Calculated properties

- ordered MgW<sub>0.5</sub>Mo<sub>0.5</sub>N<sub>2</sub> [Pm, monoclinic]: DFT-r2SCAN ρ<sub>calc</sub> 8.02 g/cm3, formation energy with respect to competing phases 224 meV/atom, cohesive energy E<sub>c</sub> 5.37 eV atom⁻¹, D(E<sub>F</sub>) 0.21 per eV per atom
- SrCu2O2 [Immm]: DFT-r2SCAN ρ<sub>calc</sub> 4.12 g/cm3, formation energy with respect to competing phases 139 meV/atom, cohesive energy E<sub>c</sub> 4.47 eV atom⁻¹; vs experiment: SrCu2O2 (I41/amd): density 5.54 g/cm³ (single crystal, X-ray density, X-ray diffraction)
- ordered In<sub>0.5</sub>Al<sub>0.5</sub>O [R-3m, rhombohedral]: r2SCAN+rVV10 ρ<sub>calc</sub> 6.21 g/cm3, formation energy with respect to competing phases 60 meV/atom, cohesive energy E<sub>c</sub> 5.47 eV atom⁻¹, D(E<sub>F</sub>) 0.00 per eV per atom
- Rb<sub>11</sub>Cu<sub>4</sub>Nb<sub>5</sub>Te<sub>20</sub> [P1, triclinic]: r2SCAN+rVV10 ρ<sub>calc</sub> 4.58 g/cm3, cohesive energy E<sub>c</sub> 3.53 eV atom⁻¹
- SrCaLaBiO<sub>6</sub> [Pc, monoclinic]: DFT-r2SCAN ρ<sub>calc</sub> 6.37 g/cm3, formation energy with respect to competing phases -24 meV/atom, cohesive energy E<sub>c</sub> 5.34 eV atom⁻¹
- Hf<sub>3</sub>Co<sub>2</sub>Si<sub>3</sub> [Cmcm, orthorhombic]: DFT-r2SCAN ρ<sub>calc</sub> 10.20 g/cm3, formation energy with respect to competing phases 11 meV/atom, cohesive energy E<sub>c</sub> 6.13 eV atom⁻¹, D(E<sub>F</sub>) 0.50 per eV per atom
- Cs<sub>2</sub>CaGeCl<sub>6</sub> [Fm-3m, cubic]: DFT-r2SCAN ρ<sub>calc</sub> 3.19 g/cm3, formation energy with respect to competing phases 36 meV/atom, cohesive energy E<sub>c</sub> 3.56 eV atom⁻¹
- Y10Al3Th4N12 [P-3m1]: DFT-r2SCAN ρ<sub>calc</sub> 7.09 g/cm3, formation energy with respect to competing phases 81 meV/atom, cohesive energy E<sub>c</sub> 6.19 eV atom⁻¹, D(E<sub>F</sub>) 0.28 per eV per atom
- Ho<sub>5</sub>Zr<sub>3</sub>Ir<sub>2</sub>Al<sub>2</sub> [F-43m, cubic]: DFT-r2SCAN ρ<sub>calc</sub> 9.10 g/cm3, formation energy with respect to competing phases 128 meV/atom, D(E<sub>F</sub>) 0.52 per eV per atom
- Li<sub>2</sub>CdGeO<sub>4</sub> [I-42m, tetragonal]: DFT-r2SCAN ρ<sub>calc</sub> 4.77 g/cm3, formation energy with respect to competing phases 12 meV/atom, cohesive energy E<sub>c</sub> 4.33 eV atom⁻¹
- Sr<sub>3</sub>Sc<sub>2</sub>O<sub>5</sub>Te [P4/mmm, tetragonal]: r2SCAN+rVV10 ρ<sub>calc</sub> 4.94 g/cm3, formation energy with respect to competing phases 13 meV/atom, cohesive energy E<sub>c</sub> 6.09 eV atom⁻¹
- Na<sub>2</sub>BiNbO<sub>6</sub> [R3, rhombohedral]: DFT-r2SCAN ρ<sub>calc</sub> 5.42 g/cm3, formation energy with respect to competing phases 45 meV/atom, cohesive energy E<sub>c</sub> 4.76 eV atom⁻¹
- Bi<sub>2</sub>Ge<sub>2</sub>O<sub>7</sub> [C2/m, monoclinic]: DFT-r2SCAN ρ<sub>calc</sub> 6.91 g/cm3, formation energy with respect to competing phases 48 meV/atom, cohesive energy E<sub>c</sub> 4.51 eV atom⁻¹
- Zn<sub>7</sub>Ge(SH)<sub>8</sub>Cl<sub>8</sub> [P1, triclinic]: DFT-r2SCAN ρ<sub>calc</sub> 2.70 g/cm3, formation energy with respect to competing phases 21 meV/atom, cohesive energy E<sub>c</sub> 2.86 eV atom⁻¹
- Ti<sub>2</sub>Ta<sub>3</sub>Hg<sub>2</sub>C<sub>4</sub> [P-3m1, trigonal]: DFT-r2SCAN ρ<sub>calc</sub> 12.30 g/cm3, formation energy with respect to competing phases 43 meV/atom, cohesive energy E<sub>c</sub> 6.55 eV atom⁻¹, D(E<sub>F</sub>) 0.32 per eV per atom
- KSn<sub>2</sub>Sb<sub>2</sub> [R-3m, rhombohedral]: DFT-r2SCAN ρ<sub>calc</sub> 5.08 g/cm3, cohesive energy E<sub>c</sub> 2.73 eV atom⁻¹, D(E<sub>F</sub>) 0.431 per eV per atom
- KBa<sub>3</sub>Ir<sub>2</sub>Ta<sub>2</sub>O<sub>12</sub> [Pn-3m, cubic]: DFT-PBEsol ρ<sub>calc</sub> 8.98 g/cm3, formation energy with respect to competing phases 15 meV/atom, D(E<sub>F</sub>) 0.44 per eV per atom
- CsSc15In14Hf6Se42 [R-3]: r2SCAN+rVV10 ρ<sub>calc</sub> 5.26 g/cm3, formation energy with respect to competing phases 43 meV/atom, cohesive energy E<sub>c</sub> 4.68 eV atom⁻¹
- Gd<sub>7</sub>ZrTa<sub>8</sub>O<sub>32</sub> [C2, monoclinic]: DFT-r2SCAN ρ<sub>calc</sub> 8.75 g/cm3, formation energy with respect to competing phases 24 meV/atom, cohesive energy E<sub>c</sub> 7.39 eV atom⁻¹
- BaMgSi [P4/nmm, tetragonal]: optB86b-vdW ρ<sub>calc</sub> 3.80 g/cm3, formation energy with respect to competing phases -85 meV/atom, D(E<sub>F</sub>) 0.11 per eV per atom; vs experiment: density 3.81 g/cm³ (anti-PbFCl type, directly measured density)
- tetragonal Nb<sub>5</sub>Ge<sub>3</sub>: MS2 ρ<sub>calc</sub> 8.64 g/cm3, D(E<sub>F</sub>) 0.46 per eV per atom; vs experiment: density 8.55 g/cm³ (W5Si3 type, X-ray density)
- Lu<sub>8</sub>Si<sub>4</sub>O<sub>19</sub>(O<sub>2</sub>) [P1, triclinic]: DFT-r2SCAN ρ<sub>calc</sub> 7.35 g/cm3, formation energy with respect to competing phases 44 meV/atom, cohesive energy E<sub>c</sub> 6.89 eV atom⁻¹
- Ti8C7N [P4332]: DFT-r2SCAN ρ<sub>calc</sub> 4.97 g/cm3, formation energy with respect to competing phases -2 meV/atom, cohesive energy E<sub>c</sub> 7.10 eV atom⁻¹, D(E<sub>F</sub>) 0.15 per eV per atom
- BaBeSiO<sub>2</sub>F<sub>4</sub> [P-1, triclinic]: DFT-r2SCAN ρ<sub>calc</sub> 3.63 g/cm3, formation energy with respect to competing phases 40 meV/atom, cohesive energy E<sub>c</sub> 5.78 eV atom⁻¹